Simulation summary

Formula	Space group	Case	Functional	Remark	Result	measured
WF$_{6}$ adsorbate on a dried a-SiO$_{2}$ slab with strained, exposed Si and 1.4 free OH groups/nm²	-	molecular adsorbate, areal density 0.69 nm⁻²	rev-vdW-DF2//r2SCAN+rVV10	the same calculation in r2SCAN+rVV10 missed its lab check; one small patch, and a learned potential made the glass; the surface is metastable, as it has a lower form; at best metastable, as a reacted form is lower in r2SCAN+rVV10	adsorption energy, defined as E(adsorbate/surface) − E(surface) − E(free adsorbate) -0.36 eV	-
Si	-	germanium interstitial defect ($\mathrm{Ge_{i}}$), spin-polarized, total moment 1 μB at charge state +1 and 0 μB at charge state 0, not the lowest-energy structure but a metastable one at charge state 0	DFT-r2SCAN	one charge is never the lowest (negative U); one vibration describes it poorly; from an extrapolated curve; such barriers missed their lab check, and real ones can be far lower	classical electron trapping barrier from configuration-coordinate potential energy curves, defect charge +1 before capture 0.00 eV; classical h⁺ capture barrier (CCD curve crossing, q$_{initial}$ = 0) 0.02 eV	-
low-density amorphous structure of InGaZnO$_{4}$ at 4.75 grams per cubic centimetre	-	O atom (bonded to 1 In and 2 Zn; 2.92 Å from the defect) at interstitial H (charge -1; as H on metal; nearest metals Ga at 1.6 Å, In at 2.2 Å, Zn at 3.5 Å, Zn at 3.8 Å and In at 4.0 Å)	LAK on r2SCAN geometries	such values missed their lab check; a learned potential made the glass; usually not the lowest form at this charge	¹⁷O NMR quadrupolar coupling parameter C_Q 2.61 MHz	-
the reaction Ti(N(CH3)2)2(NH2)Cl* → Ti(N(CH3)2)2Cl* + NH2* on N/Ti-terminated TiN(100)	-	-	optB88-vdW//rev-vdW-DF2	this method puts whole depositions too far uphill	ΔE of reaction with adsorbates at infinite separation 1.41 eV	-
organosilicate glass (SiCOH) with 25% of the bridging O atoms replaced by CH$_{2}$ (Si$_{32}$C$_{16}$O$_{48}$H$_{32}$ supercell)	-	one CO2 molecule, guest in the most stable position of one cell, its centre 3.02 Å from the nearest atom of the empty glass, nearest guest–host pair O–H at 2.64 Å	r2SCAN on r2SCAN+rVV10 geometries	not checked against measurements; the glass is a bond-switching model	binding energy of the dissolved species in the host (free gas as zero, negative if bound) -0.18 eV	-
the reaction WO2Cl2* + AlH3* → AlH3Cl* + WO2Cl* on W(110)	-	-	optB88-vdW//rev-vdW-DF2	the same calculation in rev-vdW-DF2 missed its lab check; a pose with a barely broken bond is lower	E$_{act}$ vs. separately adsorbed reactants 1.11 eV	-
Ge on Sn's site in free-standing monolayer 1T-SnSe2	-	-	rev-vdW-DF2	depends on the cell's size; one charge is never the lowest in HSE06 (negative U); such values missed their lab check	ε(+/0) − E$_{v}$ -0.34 eV; donor ionization energy (+/0) 1.05 eV; absolute (+1/0) transition level (vacuum level = 0) -6.51 eV	-
the gas-phase reaction Y(triaz)3 → Y(triaz)2 + triaz	-	triaz: 1,3-diisopropyltriazenido	PBE0-D3(BJ)	-	R(Y-N_LG) in the reactant, LG = leaving group 2.353 Å; total WMBO to the leaving ligand 0.89; Q$_{Bader}$(L), L = leaving ligand, reactant geometry -0.75 e; bond snapping energy (electronic, unrelaxed fragments) 511 kJ mol⁻¹	-
Si-terminated PtSi(011) bearing a NH adlayer (axes b < a < c)	-	1.58 nm² of surface per periodic cell	r2SCAN+rVV10//rev-vdW-DF2	not checked against measurements; the surface itself rearranges	mean reaction energy per adsorbate for forming the adlayer from NH$_{3}$(g) and H$_{2}$(g), at 0.6 nm⁻² 0.17 eV; mean reaction energy per adsorbate for forming the adlayer from NH$_{3}$(g) and H$_{2}$(g), at 7.6 nm⁻² 0.17 eV	-
unsupported (101) nanosheet comprising 2 cationic layers of t-ZrO$_{2}$ (P42/nmc)	-	Miller indices referred to a 3.6 × 3.6 × 5.2 Å cell, 4 H$_{2}$O adsorbed per 45 Å² surface cell on each side	r2SCAN+rVV10	not checked against measurements	interlayer separation Δz between cation planes 1 and 2 (plane 1 at the surface, two-face average) 3.058 Å	-
aqueous reaction with reactants HOCl and SiH$_{2}$(SiH$_{3}$)$_{2}$ and products HCl and SiH(OH)(SiH$_{3}$)$_{2}$	-	un-ionized molecules at 1 M in pure water, without explicit solvation	DLPNO-CCSD(T)/CBS//B3LYP-D4 plus ωB97M-V/SMD solvation	checked against only a few measurements	ΔG of reaction (25 °C) -319.0 kJ mol⁻¹	-
the gas-phase dissociative ionization e⁻ + iPr → CH3CH⁺ (rearranged) + CH3 + 2 e⁻	-	parent molecule: isopropyl radical	r2SCAN-D4//ωB97X-D3(BJ)	not checked against measurements	thermochemical threshold at 0 K 11.41 eV	-
reaction Al(N(CH3)2)(dmap)* → Al(dmap)* + N(CH3)2* on Al/Ni-terminated NiAl(110)	-	dmap: 1-dimethylamino-2-propoxide	harmonic transition-state theory on RPBE//rev-vdW-DF2	-	200 °C forward rate constant, log10(k/s⁻¹) 2.3; 300 °C forward rate constant, log10(k/s⁻¹) 4.2; 400 °C forward rate constant, log10(k/s⁻¹) 5.6; log10 of the reverse reaction rate per site in s⁻¹ at unit coverages and 300 °C 8.0	-
bare Ru(0001) as against amorphous TiO$_{2}$ with 4.1 × 10¹⁴ OH/cm²	-	initial uptake of tricarbonyl(1,3-cyclohexadiene)ruthenium with no inhibitor, precursor partial pressure 10 Pa	transition-state theory on r2SCAN+rVV10 (no better than guessing on published processes)	this method missed its lab check on sticking probabilities; first steps on ideal surfaces, not a film's selectivity; one patch of a glass that a learned potential made; the limits are for a further step that takes 1 s or no time; this approach missed its lab check on selectivity; uptake on Ru(0001) may be too high	lower limit of log10 of the uptake-rate ratio Ru(0001)/TiO$_{2}$ at 150 °C 6.2; lower limit of log10 of the uptake-rate ratio Ru(0001)/TiO$_{2}$ at 250 °C 6.2; lower limit of log10 of the uptake-rate ratio Ru(0001)/TiO$_{2}$ at 350 °C 6.2; log10(uptake rate on Ru(0001) / uptake rate on TiO$_{2}$) at 150 °C, upper limit 9.4; log10(uptake rate on Ru(0001) / uptake rate on TiO$_{2}$) at 250 °C, upper limit 11.4; log10(uptake rate on Ru(0001) / uptake rate on TiO$_{2}$) at 350 °C, upper limit 11.6	-
amorphous Si3N4 with 4.3 NH2 and 4.3 NH per nm²	-	etch step (*N)SiF3 + HF(g) + H2O(g) → *NH + H2O(g) + SiF4(g) (HF breaking the last Si-N back bond, with H2O as the proton's relay; once the site has reacted with 2 HF; the site also has a dative bond to *NH2), at the Si that starts bonded to F at 1.61, F at 1.61, F at 1.63, N at 1.72 and N at 2.15 Å, whose 1.72 Å bond breaks, 1.16 nm² cell	HSE06-D3(BJ)//r2SCAN+rVV10	not checked against measurements; its edge-sharing tetrahedra may be unusually reactive; one patch of a glass that a learned potential made; one site of one small amorphous model; the surface is metastable, as it has a lower form	relative energy of the separated products (separated reactants = 0) -0.34 eV; reaction energy before product desorption (relative to isolated reactants) -1.72 eV; ΔE$_{des}$ for removal of both gas-phase products 1.39 eV	-
Mo:HfO$_{2}$, tetragonal P42/nmc, 12.5% cation-site substitution with 6.25% cation-site vacancies as charge compensation	-	0 GPa, Hf$_{26}$Mo$_{4}$O$_{64}$ quasirandom supercell, single configuration	DFT (LDA)	the same calculation in r2SCAN+rVV10 missed its lab check; the tetragonal cell is distorted, and is tetragonal only on average; the atoms moved further after the cell was relaxed, which leaves some stress	average clamped static dielectric constant 35.2; lowest principal low-frequency permittivity at constant strain, electronic plus ionic 23.0; intermediate principal component of the static permittivity tensor (clamped) 30.8; greatest principal value of the static relative permittivity tensor at zero strain change 51.9	-
(SH)_N in free-standing monolayer h-BN	-	-	r2SCAN+rVV10	such values missed their lab check	ε(+/0) − E$_{v}$ -0.50 eV; absolute (+1/0) transition level (vacuum level = 0) -6.54 eV; acceptor ionization energy (0/-) 5.38 eV; absolute (0/-1) transition level (vacuum level = 0) -0.67 eV	-
4H-SiC	P63mc	Mo on Si's site, on the quasi-cubic site of Si, net spin 0 μB at charge +2 and 1 μB at charge +1	HISS	this method missed its lab check	ε(2+/+) − E$_{v}$ 0.58 eV; E$_{c}$ − ε(2+/+) 3.10 eV	-
SiI$_{3}$(ads) on Mo$_{5}$Si$_{3}$(110) with Si termination	-	-	rev-vdW-DF2	this method missed its lab check; some starts fell apart, so it may be short-lived	formation energy referenced to gas-phase HI, SiH$_{4}$ and H$_{2}$ -3.66 eV	-
gaseous CH2BrI	-	name: bromoiodomethane	r2SCAN-D4//ωB97X-D3(BJ)	this method's mean absolute error is over its lab check's limit	IP_vert 9.37 eV	-
CHCHC* dissociation into CHC* and CH* on Ru(10$\bar{1}$5)	-	-	rev-vdW-DF2	not checked against measurements	ΔE of reaction with adsorbates at infinite separation -0.38 eV	-
the gas-phase dissociation Ta(SiH3)Cl4 → Ta(SiH3)Cl3 + Cl	-	-	r2SCAN-D4//ωB97X-D3(BJ)	not checked against measurements	0 K bond dissociation energy 3.98 eV	-
dissociative ionization of gas-phase IrOCl$_{4}$ by electron impact to give IrOCl$_{3}$⁺ + Cl + 2e⁻	-	-	PBE0-D3(BJ)//ωB97X-D3(BJ)	not checked against measurements	thermochemical threshold at 0 K 11.35 eV	-
NaSi$_{6}$	Cmcm	relaxed using the r2SCAN functional, a the shortest axis and c the longest	r2SCAN + Boltzmann transport with a constant mean free path	this method missed its lab check; so anisotropic that a polycrystal's value can lie far from the mean	ordinary Hall coefficient for B ∥ a and ω$_{cτ}$ ≪ 1 at 295 K (R$_{H}$ < 0 for electrons) -13.4 ×10⁻¹⁰ m³/C; normal Hall coefficient at 295 K (low field along b, negative for n-type conduction) -4.99 ×10⁻¹⁰ m³/C; low-field ordinary Hall coefficient R$_{H}$ at 295 K for B ∥ c -0.063 ×10⁻¹⁰ m³/C; directional mean of the ordinary Hall coefficient for ω$_{cτ}$ ≪ 1 at 295 K (R$_{H}$ < 0 for electrons) -6.15 ×10⁻¹⁰ m³/C	-
gas-phase dissociative electron attachment e⁻ + Al(iBu)Cl2 → AlCl2⁻ + iBu	-	-	PBE0-D3(BJ)//ωB97X-D3(BJ)	not checked against measurements	thermochemical threshold at 0 K 1.04 eV	-
TiSi$_{2}$(001)	Fddd	axes: 4.8 × 8.3 × 8.5 Å	rev-vdW-DF2	not checked against measurements	workfunction 3.96 eV	TiSi2 (Fddd): work function 3.95 eV
gas-phase dissociative ionization e⁻ + phenol → Ph⁺ + OH + 2 e⁻	-	-	r2SCAN-D4//ωB97X-D3(BJ)	-	thermochemical threshold at 0 K 12.77 eV	-
hydrogen interstitial close to the amorphous Al$_{2}$O$_{3}$/amorphous InGaZnO$_{4}$ interface	-	6.5 Å from interface 2 in a-InGaZnO$_{4}$, bonded to 1 O for q = +1 and to 2 Zn for q = -1	TASK	one site in one model; shallow levels aren't counted	stable charge state across the a-InGaZnO$_{4}$ band gap 1 e	-
unimolecular decomposition SiF$_{2}$(OH)⁻ → F + SiF(OH)⁻ in vacuum	-	-	ωB97M-V//ωB97X-D3(BJ)	not checked against measurements	energy of dissociation at 0 K 6.63 eV	-
P-for-Se substitution in a freestanding 2H-phase MoSe$_{2}$ monolayer	-	-	rev-vdW-DF2	not checked against measurements	formation energy when neutral (from black P and solid Se) 1.42 eV	-
gas-phase dissociative ionization e⁻ + AsHPh → AsPh⁺ + H + 2 e⁻	-	-	PBE0-D3(BJ)//ωB97X-D3(BJ)	not checked against measurements	thermochemical threshold at 0 K 10.55 eV	-
solid Ti(C9H18N2O)2 (C9H18N2O has SMILES CC1(C)C[N-]CCOCC[N-]C1)	-	molecular crystal, space group P21/c, 4 formula units per primitive cell, hypothetical packing copied from the Zr analogue	PBE0-D4//rev-vdW-DF2	the same calculation in rev-vdW-DF2 missed its lab check on differences between like compounds	vibrationless sublimation energy Δ$_{sub}$E at 0 K 110.9 kJ mol⁻¹; enthalpy of sublimation at 298 K, estimated as the static sublimation energy minus 2RT 106.0 kJ mol⁻¹; dispersion component (D4) of the static energy of sublimation 129.2 kJ mol⁻¹	-